First-principles data

Q: What does DFT-PBEsol give for Pt2IrAg (Pmmm)?
A: The Poisson's ratio (Hill average) is 0.348, the longitudinal speed of sound in a polycrystal is 4.378 km/s, the transverse speed of sound in a polycrystal is 2.116 km/s and the elastic Debye temperature is 286.5 K.

Task: estimate the DFT (r2SCAN) result for KRb2P (Fm-3m).
Answer: Poisson's ratio (Hill average) 0.343

Task: estimate the DFT-PBEsol result for Ni2MnCu (C2/c) (remark: not the ground state).
Answer: Poisson's ratio (Hill average) 0.313, longitudinal speed of sound in a polycrystal 5.623 km/s, transverse speed of sound in a polycrystal 2.933 km/s and elastic Debye temperature 437.1 K

Task: estimate the hybrid DFT (HSE06) result for ScCo2In (Fm-3m).
Answer: Poisson's ratio (Hill average) 0.213, longitudinal speed of sound in a polycrystal 6.033 km/s, transverse speed of sound in a polycrystal 3.643 km/s and elastic Debye temperature 491.7 K

Q: What does DFT-PBEsol give for HfReB2 (Amm2)?
A: The Poisson's ratio (Hill average) is 0.252, the longitudinal speed of sound in a polycrystal is 5.860 km/s, the transverse speed of sound in a polycrystal is 3.373 km/s and the elastic Debye temperature is 502.3 K.

Task: estimate the DFT-PBEsol result for Ca2La2Ru (P4/mmm).
Answer: Poisson's ratio (Hill average) 0.301, longitudinal speed of sound in a polycrystal 3.708 km/s, transverse speed of sound in a polycrystal 1.980 km/s and elastic Debye temperature 203.2 K

Q: What does DFT-PBEsol give for Ti6ZnSn (Pm-3)?
A: The Poisson's ratio (Hill average) is 0.276, the longitudinal speed of sound in a polycrystal is 5.904 km/s, the transverse speed of sound in a polycrystal is 3.283 km/s and the elastic Debye temperature is 428.0 K.

Task: estimate the DFT-PBEsol result for MnNi5Sn2N2 (I4/mmm).
Answer: Poisson's ratio (Hill average) 0.354, longitudinal speed of sound in a polycrystal 5.585 km/s, transverse speed of sound in a polycrystal 2.656 km/s and elastic Debye temperature 394.2 K

Q: What does DFT-PBEsol give for WCoIr (Imm2)?
A: The Poisson's ratio (Hill average) is 0.298, the longitudinal speed of sound in a polycrystal is 5.355 km/s, the transverse speed of sound in a polycrystal is 2.873 km/s and the elastic Debye temperature is 402.9 K.

Task: estimate the DFT-PBEsol result for Mg2Sc6O (Fm-3m).
Answer: Poisson's ratio (Hill average) 0.232, longitudinal speed of sound in a polycrystal 6.375 km/s, transverse speed of sound in a polycrystal 3.764 km/s and elastic Debye temperature 455.2 K

Q: What does DFT-PBEsol give for PtRhCu2 (Cmmm)?
A: The Poisson's ratio (Hill average) is 0.361, the longitudinal speed of sound in a polycrystal is 4.807 km/s, the transverse speed of sound in a polycrystal is 2.240 km/s and the elastic Debye temperature is 319.9 K.

Q: What does DFT-PBEsol give for ScRhCd4 (F-43m)?
A: The Poisson's ratio (Hill average) is 0.300, the longitudinal speed of sound in a polycrystal is 4.336 km/s, the transverse speed of sound in a polycrystal is 2.317 km/s and the elastic Debye temperature is 289.6 K.

Q: What does DFT-PBEsol give for MgHfCu4 (F-43m)?
A: The Poisson's ratio (Hill average) is 0.288, the longitudinal speed of sound in a polycrystal is 4.975 km/s, the transverse speed of sound in a polycrystal is 2.715 km/s and the elastic Debye temperature is 374.7 K.

Q: What does DFT-PBEsol give for KBaYWO6 (F-43m)?
A: The Poisson's ratio (Hill average) is 0.270, the longitudinal speed of sound in a polycrystal is 6.321 km/s, the transverse speed of sound in a polycrystal is 3.549 km/s and the elastic Debye temperature is 484.0 K.

Task: estimate the DFT (r2SCAN) result for half-Heusler ZrIrAs.
Answer: Poisson's ratio (Hill average) 0.325, longitudinal speed of sound in a polycrystal 5.023 km/s, transverse speed of sound in a polycrystal 2.561 km/s and elastic Debye temperature 319.2 K